We ran r2SCAN meta-GGA on ordered BeTe0.5Se0.5 (I-42d) and found that its average Bader volume of Be is 2.7 Å3, its average Bader volume of Te is 40.1 Å3 and its average Bader volume of Se is 33.8 Å3. We ran r2SCAN meta-GGA on La2Pd3Zn intermetallic (Fmmm) and found that its average Bader volume of La is 22.1 Å3, its average Bader volume of Pd is 24.4 Å3 and its average Bader volume of Zn is 17.6 Å3. We ran r²SCAN+rVV10 on C11H14N2O6S (P21) and found that its average Bader volume of C is 9.0 Å3, its average Bader volume of H is 5.2 Å3, its average Bader volume of O is 17.2 Å3, its average Bader volume of N is 14.9 Å3 and its average Bader volume of S is 5.5 Å3. When yttrium iridium silicide (YIr3Si7) (R-3c) is calculated with r2SCAN meta-GGA, the average Bader volume of Y is 13.5 Å3, the average Bader volume of Ir is 22.0 Å3 and the average Bader volume of Si is 12.5 Å3. When RbSb2O4(PO4) (C2/c) is calculated with r2SCAN meta-GGA, the average Bader volume of Rb is 25.9 Å3, the average Bader volume of Sb is 8.9 Å3, the average Bader volume of P is 2.7 Å3 and the average Bader volume of O is 15.0 Å3. We ran r²SCAN+rVV10 on C16H14MnN3O4 (P-1) and found that its average Bader volume of N is 12.8 Å3, its average Bader volume of H is 6.3 Å3, its average Bader volume of Mn is 7.9 Å3, its average Bader volume of C is 9.7 Å3 and its average Bader volume of O is 18.2 Å3. When barium silver titanium oxide (Ba4AgTi3O12) (Im-3m) is calculated with r2SCAN meta-GGA, the average Bader volume of Ag is 11.5 Å3, the average Bader volume of Ba is 20.6 Å3, the average Bader volume of Ti is 7.0 Å3 and the average Bader volume of O is 12.2 Å3. We ran r²SCAN+rVV10 on TlAgPo (Pnma) and found that its average Bader volume of Ag is 22.6 Å3, its average Bader volume of Tl is 30.2 Å3 and its average Bader volume of Po is 35.2 Å3. We ran r2SCAN meta-GGA on Sr2Ag3Ga5 intermetallic (Ibam) and found that its average Bader volume of Sr is 19.5 Å3, its average Bader volume of Ag is 24.1 Å3 and its average Bader volume of Ga is 20.8 Å3. When SrLaCu4 intermetallic (Pmmm) is calculated with r2SCAN meta-GGA, the average Bader volume of Sr is 19.1 Å3, the average Bader volume of La is 23.6 Å3 and the average Bader volume of Cu is 21.3 Å3. We ran r2SCAN meta-GGA on CeRh2O5 (Pnma) and found that its average Bader volume of Ce is 15.1 Å3, its average Bader volume of Rh is 11.7 Å3 and its average Bader volume of O is 10.5 Å3. When cesium tin tantalum sulfide (CsSnTaS5) (P-1) is calculated with r²SCAN+rVV10, the average Bader volume of Cs is 37.7 Å3, the average Bader volume of Sn is 17.3 Å3, the average Bader volume of Ta is 12.3 Å3 and the average Bader volume of S is 30.6 Å3. We ran r2SCAN meta-GGA on ScZn12 intermetallic (I4/mmm) and found that its average Bader volume of Sc is 12.7 Å3 and its average Bader volume of Zn is 14.8 Å3. When potassium magnesium arsenide (KMgAs) (P4/nmm) is calculated with r²SCAN+rVV10, the average Bader volume of K is 23.2 Å3, the average Bader volume of Mg is 6.9 Å3 and the average Bader volume of As is 48.9 Å3. We ran r2SCAN meta-GGA on scandium zirconium phosphide (Sc3ZrP3) (P213) and found that its average Bader volume of Sc is 11.1 Å3, its average Bader volume of Zr is 15.1 Å3 and its average Bader volume of P is 25.4 Å3. When C6H4Br2 (P21/c) is calculated with r²SCAN+rVV10, the average Bader volume of C is 10.7 Å3, the average Bader volume of H is 6.3 Å3 and the average Bader volume of Br is 34.7 Å3.